First-principles data

Formula	Symmetry	System	Theory	Remark	Result
Mg<sub>5</sub>O<sub>7</sub>Zn<sub>2</sub>	I4/mmm	-	GGA-PBEsol	-	lowest optical-branch frequency at the BZ center (negative for an imaginary mode) 92.38 cm^-1; orientationally averaged electronic relative permittivity ε<sub>r</sub>,∞ 3.738; average lattice thermal conductivity at 300 K 16.66 W/m·K; 300 K lattice thermal conductivity (LTC) transverse to the c axis 18.87 W/m·K; orientation-averaged phonon thermal conductivity at 300 K for isotopically pure material 17.14 W/m·K; directionally averaged long-wavelength refractive index 1.933
ordered PbS<sub>0.8</sub>Te<sub>0.2</sub>	R-3m	+2% biaxial strain parallel to (11-20)	HSE	-	lowest optical-branch frequency at the BZ center (negative for an imaginary mode) -56.40 cm^-1
Al<sub>2</sub>In<sub>2</sub>N<sub>3</sub>Sb	C2	-	PET-OMAD-S (machine-learned potential)	-	lowest optical-branch frequency at the BZ center (negative for an imaginary mode) 99.06 cm^-1
AgCl<sub>5</sub>Li<sub>4</sub>	R3m	-1% uniaxial strain parallel to [1-100]	r²SCAN	-	lowest optical-branch frequency at the BZ center (negative for an imaginary mode) 18.67 cm^-1; orientationally averaged electronic relative permittivity ε<sub>r</sub>,∞ 2.619; directionally averaged long-wavelength refractive index 1.618
AuBiOSe	P4/nmm	-	r2SCAN+D3(BJ)	-	lowest optical-branch frequency at the BZ center (negative for an imaginary mode) -88.35 cm^-1
CdLaY<sub>2</sub>	P4/mmm	-	GGA-PBEsol	-	lowest optical-branch frequency at the BZ center (negative for an imaginary mode) 77.41 cm^-1
ordered In<sub>0.8</sub>Ga<sub>0.2</sub>As	Imm2	-2% uniaxial strain parallel to [100]	GGA-PBEsol	-	lowest optical-branch frequency at the BZ center (negative for an imaginary mode) 43.31 cm^-1
ordered In<sub>0.8</sub>Ga<sub>0.2</sub>P<sub>0.4</sub>Sb<sub>0.6</sub>	R3m	-	N12	-	lowest optical-branch frequency at the BZ center (negative for an imaginary mode) 25.44 cm^-1
H	I4/mmm	P = 3 GPa	r2SCAN+D3(BJ)	-	lowest optical-branch frequency at the BZ center (negative for an imaginary mode) 279.7 cm^-1
LiZrPtGa	F-43m	-	GGA-PBEsol	-	lowest optical-branch frequency at the BZ center (negative for an imaginary mode) 157.4 cm^-1; average lattice thermal conductivity at 300 K 9.416 W/m·K; orientation-averaged phonon thermal conductivity at 300 K for isotopically pure material 9.675 W/m·K; orientationally averaged electronic relative permittivity ε<sub>r</sub>,∞ 17.61; directionally averaged long-wavelength refractive index 4.196; signed birefringence (n<sub>ε</sub> − n<sub>ω</sub>) 0.000
BeCd<sub>2</sub>Te<sub>4</sub>Zn	R3m	-	r²SCAN	-	lowest optical-branch frequency at the BZ center (negative for an imaginary mode) 27.01 cm^-1
CdCu<sub>2</sub>S<sub>2</sub>SiTe<sub>2</sub>	C2	+2% [001] uniaxial strain, lateral dimensions fixed	r²SCAN	-	lowest optical-branch frequency at the BZ center (negative for an imaginary mode) 53.24 cm^-1
epsilon-InSe	-	strained +3.38% in shear between [1-100] and [0001]	vdW-DF2	-	lowest optical-branch frequency at the BZ center (negative for an imaginary mode) 13.70 cm^-1
GaLa<sub>2</sub>Pd	P4/mmm	-	PET-OMat-S (machine-learned potential)	-	lowest optical-branch frequency at the BZ center (negative for an imaginary mode) 60.20 cm^-1
ordered In<sub>2</sub>S<sub>0.5</sub>Se<sub>0.5</sub>	C2/m	-	PET-OMAD-S (machine-learned potential)	-	lowest optical-branch frequency at the BZ center (negative for an imaginary mode) 32.49 cm^-1
YZrZnCd	I4/mmm	-	GGA-PBEsol	-	lowest optical-branch frequency at the BZ center (negative for an imaginary mode) 60.06 cm^-1
ZrNbAl	P63/mmc	-	GGA-PBEsol	-	lowest optical-branch frequency at the BZ center (negative for an imaginary mode) 101.7 cm^-1
SeZr<sub>2</sub>	P6<sub>3</sub>/mmc	-	r²SCAN	-	lowest optical-branch frequency at the BZ center (negative for an imaginary mode) 82.03 cm^-1
Fe<sub>2</sub>InSc	Fm-3m	-	GGA-PBEsol	-	lowest optical-branch frequency at the BZ center (negative for an imaginary mode) 90.33 cm^-1
CaYIr2Ga	Imm2	-	HSE	-	lowest optical-branch frequency at the BZ center (negative for an imaginary mode) 89.70 cm^-1
Cu8Al	I4/mmm	-	r²SCAN	-	lowest optical-branch frequency at the BZ center (negative for an imaginary mode) 144.3 cm^-1
AsNY<sub>2</sub>	P4/mmm	-	MACE-MPA-0 (machine-learned potential)	-	lowest optical-branch frequency at the BZ center (negative for an imaginary mode) -233.9 cm^-1
ordered Mg<sub>0.5</sub>Hg<sub>0.5</sub>Se	P-4m2	+2.4% biaxial strain parallel to (001)	PET-OMat-S (machine-learned potential)	-	lowest optical-branch frequency at the BZ center (negative for an imaginary mode) 42.66 cm^-1; average lattice thermal conductivity at 300 K 1.772 W/m·K; 300 K lattice thermal conductivity (LTC) transverse to the c axis 2.077 W/m·K; c-axis κ<sub>lat</sub> at 300 K 1.163 W/m·K; orientation-averaged phonon thermal conductivity at 300 K for isotopically pure material 1.793 W/m·K
ordered Ta<sub>0.5</sub>Nb<sub>0.5</sub>As<sub>0.5</sub>P<sub>0.5</sub>	Pc	-	r²SCAN	-	lowest optical-branch frequency at the BZ center (negative for an imaginary mode) 118.6 cm^-1
RhTa	Pnma	-	GGA-PBEsol	-	lowest optical-branch frequency at the BZ center (negative for an imaginary mode) 75.90 cm^-1; λ 0.373; electron MFP at 300 K 4.660 nm
MoSSe<sub>3</sub>V	P3m1	in the TaMoSSe<sub>3</sub> lattice	r2SCAN+D3(BJ)	-	lowest optical-branch frequency at the BZ center (negative for an imaginary mode) 23.30 cm^-1
BaSe<sub>4</sub>W	I4<sub>1</sub>/amd	-1% biaxial strain parallel to (001)	GGA-PBEsol	-	lowest optical-branch frequency at the BZ center (negative for an imaginary mode) -29.19 cm^-1
AsSTe	C2/m	-	PET-OMAD-S (machine-learned potential)	doubtful: it relaxed to a cell whose proportions differ from the given one's by over 8%	lowest optical-branch frequency at the BZ center (negative for an imaginary mode) 46.20 cm^-1
AuNb<sub>7</sub>	P4/mmm	P = 8 GPa	GFN1-xTB (tight binding)	-	lowest optical-branch frequency at the BZ center (negative for an imaginary mode) 69.17 cm^-1
As<sub>2</sub>BaCrNi	I-4m2	+1.2% biaxial strain parallel to (100)	r²SCAN	doubtful	lowest optical-branch frequency at the BZ center (negative for an imaginary mode) 78.61 cm^-1
Ca<sub>3</sub>GeO<sub>5</sub>	P-43m	in the Sr<sub>3</sub>GeO<sub>5</sub> lattice	r²SCAN	-	lowest optical-branch frequency at the BZ center (negative for an imaginary mode) -79.00 cm^-1; orientationally averaged electronic relative permittivity ε<sub>r</sub>,∞ 3.255; directionally averaged long-wavelength refractive index 1.804; signed birefringence (n<sub>ε</sub> − n<sub>ω</sub>) 0.000
AgScSe<sub>2</sub>	R3m	-1.5% uniaxial strain parallel to [0001]	GGA-PBEsol	-	lowest optical-branch frequency at the BZ center (negative for an imaginary mode) 56.24 cm^-1; orientationally averaged electronic relative permittivity ε<sub>r</sub>,∞ 10.44; directionally averaged long-wavelength refractive index 3.231